DFT results

[r2SCAN] O-deficient, Sc-doped monoclinic HfO2 (P21/c), 12.5% of cation sites holding Sc and 3.12% of O sites empty for charge neutrality, on a (001) polar-phase template at 0% epitaxial strain, in its own energetically favored orientation, one Hf28Sc4O62 quasirandom configuration (remark: not checked against measurements): ⟨ε^S⟩, static relative permittivity = 17.1, strain-clamped static relative permittivity normal to the film, longest cell axis out of plane and unique twofold axis in plane = 15.2, ⟨ε∞⟩ = 4.49, smallest principal component of the clamped static dielectric tensor = 14.7, intermediate principal clamped static permittivity ε^S = 18.2, ε_max^S (static, largest principal value) = 18.5